Computed values

| Formula | Space group | Method | Calculated bandgap [eV] |
|---|---|---|---|
| BaCdOSe | Cmcm | DFT-HSE06 | 2.2 |